Computed values

Task: estimate the DFT-PBEsol result for a N_{Se} (q = 0) center in ZnN2H4Se [#4] (supercell size: 32 atoms).
Answer: average outward breathing displacement of the defect's nearest neighbours -0.110 Å and maximum host-atom displacement 0.344 Å

Task: estimate the rev-vdW-DF2 result for GaAl2Bi3 [#44].
Answer: calculated band gap 0.00 eV

Task: estimate the DFT-r2SCAN result for a 2D slab of hafnium triselenide (HfSe3).
Answer: E_vac − E_CBM 4.78 eV

Q: What does WC give for a V_{Si} (q = 0) center (site 4 of 6) in Si6Ge5Sn [#1] (pure-element reservoirs, 24-atom supercell) (remark: doubtful: it includes the strain energy of another functional's geometry)?
A: The defect formation energy is 1.74 eV.

Q: What does DFT-r2SCAN give for the (010) surface of Al2In2BP5 [Cm] (5.8 Å film)?
A: The average nearest-neighbor distance is 2.220 Å, the separation of the film's two opposite outermost atomic planes is 4.631 Å and the shortest interatomic distance is 1.921 Å.

Task: estimate the DFT-PBEsol result for Zn3InAl6 [#1] (remark: doubtful).
Answer: mean density of states in a window of roughly ±0.4 eV centred on EF 0.378 states/eV per atom

As measured, Si0.5Ge0.5 (alloy, amorphous) has an optical gap of 1.43 eV (film, hydrogenated a-Si,Ge:H, about 50 at.% Ge, magnetron sputtered, Tauc plot).
Task: estimate the DFT-HSE06 result for zinc blende SiGe [#216].
Answer: calculated band gap 1.11 eV

Q: What does DFT-PBE give for a (100) slab of PbSi4Ge5 [#119] (8.1 Å thick film) (remark: doubtful: the cells may differ in a second way, such as a distortion that only some of them made, so their differences needn't come from the stated change)?
A: The γ_surf is 0.75 J/m^2.

Q: What does revPBE give for a (010) surface slab of TiSnO4 (~10 Å thick ({110} of the parent tetragonal lattice), outermost O replaced by S)?
A: The vacuum work function is 5.56 eV.

Task: estimate the DFT-PBEsol result for a H_{i} (q = 0) center in WMoSe4 [#187] (pure-element reservoirs, 24-atom supercell) (remark: doubtful: it includes the strain energy of another functional's geometry).
Answer: defect formation energy 1.01 eV

Task: estimate the DFT (LDA) result for the (100) surface of MnP-type NiSi [Pnma] (5.2 Å film).
Answer: mean density of states in a window of roughly ±0.2 eV centred on EF 0.728 states/eV per atom

Task: estimate the SCAN result for Zn6S2Se3Te [#156].
Answer: calculated widest gap in the density of states around EF 0.751 eV and calculated HOMO-LUMO gap 0.751 eV

Q: What does DFT-HSE06 give for a (11-20) slab of yttrium orthoaluminate (YAlO3) [#167] (10.5 Å thick film)?
A: The calculated band gap is 5.67 eV.

Q: What does DFT-PBEsol give for Pb4S2SeTe [#160]?
A: The calculated widest gap in the density of states around EF is 0.462 eV and the calculated HOMO-LUMO gap is 0.462 eV.

Task: estimate the DFT-PBE result for HfMoCN [#156].
Answer: mean density of states in a window of roughly ±0.2 eV centred on EF 0.369 states/eV per atom, average Fermi velocity 3.499 10⁵ m/s, Hill shear modulus 166.8 GPa, Hill Young's modulus EH 417.1 GPa, single-crystal elastic constant C11 495.1 GPa and single-crystal elastic constant C12 184.0 GPa

Q: What does DFT-PBEsol give for Sc4AlInN6 [Pm] (remark: doubtful)?
A: The hole effective mass mh* harmonically averaged over directions is 0.631 m0.